DFT results

1. the sublimation 1/2 Al2(C2H7N2)2(Me)4(s) → AlC4H13N2(g) (C2H7N2 has SMILES CN(C)[NH-]), molecular crystal, space group P-1, 1 formula unit per primitive cell, hypothetical packing copied from the Ga analogue: rev-vdW-DF2 (remark: this method missed its lab check on differences between like compounds; this functional's sublimation energies depend on the pseudopotentials) vibrationless sublimation energy Δ_subE at 0 K 157.3 kJ/mol, sublimation enthalpy ΔH_sub at 298 K 149.8 kJ/mol
2. amorphous HfO2 with 6.7 OH per 100 Å² of surface, reaction [I]* + Hf(NMe2)4 → NMe2* + [I]Hf(NMe2)3 (Hf(NMe2)4 = tetrakis(dimethylamido)hafnium) at a full inhibitor layer of iodoethane (bound by EtI → C2H5* + I*; 1.7 per nm²), less one molecule per cell,, 1.19 nm² periodic slab model: ωB97M-V//r²SCAN+rVV10 (remark: not checked against measurements; in the adsorbed product the ligand only bridges to the surface; one patch of a glass that a learned potential made; other bonds change too) ΔE, separated reactants → adsorbed products -2.22 eV
3. hydroxylated α-Al2O3(0001) (15.3 bridging OH/nm²), surface O atom (bonded to 2 Al, and to Si of the adsorbate; accepting an H bond from O; 0.1 Å above the adsorbate-free surface's top heavy atom) beside the adsorbed product of the step O-H* + Si2H6 → O-SiH3* + SiH4, adsorbed at an areal density of 0.73/nm²: PBEsol ΔSCF on r²SCAN+rVV10 geometries (remark: its lab check passed, but had no case like this; the product may have lower forms) O 1s binding energy (referenced to the vacuum level of the adsorbate-free surface, calibrated to one measured line) 535.42 eV, binding energy offset of the oxygen 1s photoemission peak from the substrate's own peak 1.08 eV
4. gas-phase reaction e + Hf(SiH3)Cl3 → Hf(SiH3)Cl2 + Cl⁺ + 2e: CCSD(T)//ωB97X-D3(BJ) (remark: not checked against measurements) Eth (thermochemical, 0 K) 18.31 eV
5. diamond (C), substitutional N (NC), q = +1, defect density 1×10²⁰ cm⁻³, without phonon-carrier scattering: PBEsol (partly with r²SCAN force constants) + T-matrix and Boltzmann transport (remark: the same calculation in r2SCAN missed its lab check on dopants that give free carriers) average phonon-defect scattering rate at 4 THz due to force-constant changes only 0.0047 ns⁻¹, average phonon-defect scattering rate at 6 THz due to force-constant changes only 0.025 ns⁻¹, average phonon-defect scattering rate at 8 THz due to force-constant changes only 0.085 ns⁻¹, average phonon-defect scattering rate at 12 THz due to force-constant changes only 0.47 ns⁻¹, average phonon-defect scattering rate at 16 THz due to force-constant changes only 2.3 ns⁻¹, average phonon-defect scattering rate at 24 THz due to force-constant changes only 11 ns⁻¹
6. amorphous mixed oxide of indium, gallium and zinc in the atomic proportions 5:1:3, O atom (bonded to 3 In and 1 Zn; 2.75 Å from the defect) at an O vacancy holding one H (charge -1; as H on metal; the missing O was bonded to 3 In and 1 Zn; nearest metals In at 1.7 Å, Zn at 2.1 Å, In at 2.5 Å, In at 2.6 Å and In at 3.4 Å): HSE06 on r²SCAN geometries (remark: such values missed their lab check; a learned potential made the glass; it may ionize in a larger cell; metals trap two of the electrons, and in HSE06 such forms are almost never as stable as charge +1; the sign means little, as η is near 1) nuclear quadrupole coupling constant C_Q of ¹⁷O -2.66 MHz
7. amorphous WO3 slab with a surface OH density of 4.1 per nm², modeling the native oxide on tungsten, reaction MoCl5 → MoCl4* + Cl* at a full inhibitor layer of butylphosphonic acid (bound by BuPO3H2 + OH* → PC4H10O3* + H2O; 1.4 per nm²), 1.46 nm² periodic slab model: r²SCAN+rVV10 (remark: not checked against measurements; from a constrained structure, not a true saddle; one patch of a glass that a learned potential made) ETS − E(separated reactants) -0.71 eV, reaction barrier from the adsorbed state 0.24 eV, transition-state energy difference between the inhibited and uninhibited surfaces (inhibited − uninhibited, each at its best site) 0.03 eV
8. oxygen vacancy near the interface of silicon (111) with SiO2, a-SiO2 side, 5.1 Å from interface 2, site with 2 Si nearest neighbors: TASK (remark: one site in one model; shallow levels aren't counted) stable charge state throughout the Si band gap 0.00 e
9. OH⁻ formation from gaseous Bi(OH)3 by electron-induced ion-pair dissociation, leaving Bi(OH)2⁺: r²SCAN-D4//ωB97X-D3(BJ) (remark: not checked against measurements) Eth (thermochemical, 0 K) 9.22 eV
10. the gas-phase reaction Mo(CO)5(SMe2) → Mo(CO)4(SMe2) + CO: a collision-limit estimate on r²SCAN-D4//PBE0-D3(BJ) (remark: not checked against measurements) common logarithm of an upper bound on the high-pressure-limit rate constant in s⁻¹ at 200 °C 0.3, common logarithm of an upper bound on the high-pressure-limit rate constant in s⁻¹ at 300 °C 3.4, common logarithm of an upper bound on the high-pressure-limit rate constant in s⁻¹ at 400 °C 5.5
11. In-Ga-O in the amorphous phase (In:Ga at. ratio 3:1), O atom (of a hydroxyl; neighbours In at 2.23 Å (which has 6 O), In at 2.25 Å (6 O), In at 2.36 Å (6 O); H at 0.989 Å; 0.99 Å from the defect) at interstitial H (charge +1; as a hydroxyl; nearest metals In at 2.6 Å, In at 2.7 Å, In at 2.8 Å, In at 2.9 Å and In at 3.0 Å), broadened by 1 eV, energy scale aligned to the experimental peak of ZnO: LAK with a full core hole on r²SCAN geometries (remark: not checked against measurements; a learned potential made the glass; includes a lasting rearrangement of the glass) peak photoabsorption cross section in the single-peaked O K-edge spectrum 1.24 Mb
12. the gas-phase dissociative electron attachment e⁻ + MnH(CO)3 → Mn(CO)3⁻ + H: PBE0-D3(BJ)//ωB97X-D3(BJ) (remark: not checked against measurements; a ground state's spin is unsure) Eth (thermochemical, 0 K) 1.04 eV